First-principles data

compound, space group, system, theory, result
TiPN₃, #38, -, DFT (r2SCAN), lattice constant a 2.823 Å; unit cell dimension b 5.312 Å; length of lattice vector c 8.484 Å
ordered Sc₀.₇₅In₀.₂₅N, #65, -, DFT (PBEsol), lattice constant a 6.355 Å; unit cell dimension b 9.079 Å; length of lattice vector c 3.203 Å
TiWCS, #187, -, DFT (PBEsol), lattice constant a 3.164 Å; length of lattice vector c 11.36 Å
C15 TiCo₂, -, "Mn-for-Ti substitution (Mn_Ti), 1 in 8", DFT (PBEsol), lattice constant a 6.531 Å; average of the 16 shortest interatomic distances from the doping site 2.717 Å; volume change per atom -0.684 %